Simulation summary

Within HSE06, YSc<sub>2</sub>InN<sub>4</sub> [No. 99] (biaxial ε<sub>∥</sub> = +0.75%, (001) plane) is found to have a calculated bandgap energy of 1.46 eV.